Crystal	Symmetry	System	Method	Calculated E$_g$ [eV]	lab value
ilmenite-type NiTiO$_3$	-	-	PBEsol+DMFT	3.25	-
TiNbGaC	P$\bar{6}$m2	-	r²SCAN	0.00	-
Ge$_7$Si$_6$C	R3m	at 8 GPa	GFN1-xTB (tight binding)	0.00	-
HgGaBr$_4$	P$\bar{1}$	-	DD-r2SCANH	4.18	-
InAl$_5$PAs$_5$	Pmm2	-	HSE06	1.96	-
MgHCl	P6$_3$/mmc	+2.25% biaxial strain in the (11-20) plane, other dimensions held	B3LYP	4.56	-
Zn$_2$Ni$_{12}$CuAg	Cmmm	-	r²SCAN	0.00	-
Cr3Os	Pm-3n	-	M06-SX	0.00	band gap = 0 eV (A15, a metal, no gap)